DFT results

Crystal & Space group & Theory & Result \\
\hline
C$_{2}$H$_{5}$FeN$_{2}$O$_{2}$S & P2$_{1}$/c & r²SCAN+rVV10 & average Fe Bader charge 1.03 e; average C Bader charge -0.04 e; average O Bader charge -0.44 e; average N Bader charge 0.04 e; average H Bader charge 0.04 e; average S Bader charge -0.35 e \\
intermetallic BaAu$_{2}$GaAl & I$\bar{4}$m2 & r2SCAN & average Ba Bader charge 1.33 e; average Au Bader charge -1.61 e; average Ga Bader charge 0.38 e; average Al Bader charge 1.52 e \\
lanthanum copper telluride (LaCuTe$_{2}$) & P2$_{1}$/c & r²SCAN+rVV10 & average La Bader charge 1.70 e; average Cu Bader charge 0.18 e; average Te Bader charge -0.94 e \\
RaTcF6 & R-3m & r2SCAN & average Ra Bader charge 1.83 e; average Tc Bader charge 2.38 e; average F Bader charge -0.70 e \\
intermetallic Zr$_{4}$MnPd & P4/mcc & r2SCAN & average Zr Bader charge 0.75 e; average Mn Bader charge -1.42 e; average Pd Bader charge -1.58 e \\
C21H13CdNO4 & P-1 & r²SCAN+rVV10 & average N Bader charge -1.32 e; average H Bader charge 0.08 e; average Cd Bader charge 1.38 e; average C Bader charge 0.19 e; average O Bader charge -1.25 e \\
nickel aluminum arsenide (Ni$_{6}$AlAs) & P4/mmm & r2SCAN & average Ni Bader charge -0.32 e; average Al Bader charge 2.05 e; average As Bader charge -0.12 e \\
intermetallic Ba$_{5}$RhAg & P2$_{1}$/m & r2SCAN & average Ba Bader charge 0.72 e; average Rh Bader charge -1.89 e; average Ag Bader charge -1.73 e \\
SrV$_{2}$P$_{4}$O$_{14}$ & P$\bar{1}$ & r²SCAN+U & average Sr Bader charge 1.73 e; average V Bader charge 2.07 e; average P Bader charge 3.89 e; average O Bader charge -1.53 e \\
titanium nickel phosphide (TiNiP$_{2}$) & P4/nmm & r2SCAN & average Ti Bader charge 1.51 e; average Ni Bader charge 0.03 e; average P Bader charge -0.77 e \\
cesium silver vanadium bromide (Cs$_{2}$AgVBr$_{6}$) & Fm$\bar{3}$m & r²SCAN+U+rVV10 & average Cs Bader charge 0.86 e; average Ag Bader charge 0.59 e; average V Bader charge 1.63 e; average Br Bader charge -0.65 e \\
intermetallic Sr$_{2}$MgZn$_{7}$ & P$\bar{4}$m2 & r2SCAN & average Sr Bader charge 1.36 e; average Mg Bader charge 1.35 e; average Zn Bader charge -0.58 e \\
CaPt2Zn3 & P6/mmm & r2SCAN & average Ca Bader charge 1.42 e; average Pt Bader charge -1.08 e; average Zn Bader charge 0.25 e \\
Zr$_{4}$CSb$_{2}$P & P$\bar{3}$m1 & r2SCAN & average Zr Bader charge 1.62 e; average C Bader charge -2.18 e; average Sb Bader charge -1.22 e; average P Bader charge -1.86 e \\
hafnium titanium selenide (HfTi$_{4}$Se$_{8}$) & R$\bar{3}$m & r2SCAN & average Hf Bader charge 2.02 e; average Ti Bader charge 1.62 e; average Se Bader charge -1.06 e \\
TlCs$_{2}$SbBr$_{6}$ & P2$_{1}$/c & r²SCAN+rVV10 & average Cs Bader charge 0.86 e; average Tl Bader charge 0.67 e; average Sb Bader charge 1.42 e; average Br Bader charge -0.64 e \\
Y8PdCu2 & C2/m & r2SCAN & average Y Bader charge 1.04 e; average Pd Bader charge -3.05 e; average Cu Bader charge -2.65 e \\
intermetallic VFe$_{4}$Zn & F$\bar{4}$3m & r2SCAN & average V Bader charge 0.95 e; average Fe Bader charge -0.25 e; average Zn Bader charge 0.03 e \\
intermetallic CaMg & Pm$\bar{3}$m & r2SCAN & average Ca Bader charge 1.20 e; average Mg Bader charge -1.20 e \\
yttrium copper nitride (Y$_{6}$Cu$_{2}$N) & P2$_{1}$/c & r2SCAN & average Y Bader charge 1.31 e; average Cu Bader charge -2.62 e; average N Bader charge -2.06 e \\
Mg6Ga5Al & Immm & r2SCAN & average Mg Bader charge 1.52 e; average Ga Bader charge -1.63 e; average Al Bader charge -0.93 e \\
TiMoP & P-62m & r2SCAN & average Ti Bader charge 1.38 e; average Mo Bader charge 0.06 e; average P Bader charge -1.44 e \\
LiMnVP$_{3}$O$_{12}$ & P$\bar{1}$ & r²SCAN+U & average Li Bader charge 0.91 e; average Mn Bader charge 2.01 e; average V Bader charge 2.49 e; average P Bader charge 3.90 e; average O Bader charge -1.43 e \\
potassium magnesium rhodium chloride (KMgRhCl$_{6}$) & P312 & r²SCAN+rVV10 & average K Bader charge 0.88 e; average Mg Bader charge 1.73 e; average Rh Bader charge 1.04 e; average Cl Bader charge -0.61 e \\
K3TaPo2Se2 & Fmm2 & r²SCAN+rVV10 & average K Bader charge 0.80 e; average Ta Bader charge 1.60 e; average Po Bader charge -0.97 e; average Se Bader charge -1.03 e \\
gold gallium germanide (AuGaGe) & P6$_{3}$mc & r2SCAN & average Au Bader charge -0.70 e; average Ga Bader charge 0.56 e; average Ge Bader charge 0.14 e \\
palladium gold germanide (PdAuGe$_{2}$) & P2$_{1}$/m & r2SCAN & average Pd Bader charge -0.32 e; average Au Bader charge -0.43 e; average Ge Bader charge 0.37 e \\
CuCs$_{4}$Sb$_{2}$Br$_{12}$ & C2/m & r²SCAN+U+rVV10 & average Cs Bader charge 0.86 e; average Cu Bader charge 0.67 e; average Sb Bader charge 1.44 e; average Br Bader charge -0.58 e \\
intermetallic V$_{5}$WMn$_{4}$ & P4/mmm & r2SCAN & average V Bader charge 0.62 e; average W Bader charge -0.87 e; average Mn Bader charge -0.56 e \\
CrMn2ZnN & P4/mmm & r2SCAN & average Cr Bader charge 0.75 e; average Mn Bader charge 0.73 e; average Zn Bader charge -0.50 e; average N Bader charge -1.70 e \\
intermetallic Mo$_{2}$Rh$_{3}$Pt$_{3}$ & Pm & r2SCAN & average Mo Bader charge 1.15 e; average Rh Bader charge -0.19 e; average Pt Bader charge -0.58 e \\
Ba4SrAg & C2/c & r2SCAN & average Ba Bader charge 0.54 e; average Sr Bader charge -0.72 e; average Ag Bader charge -1.46 e \\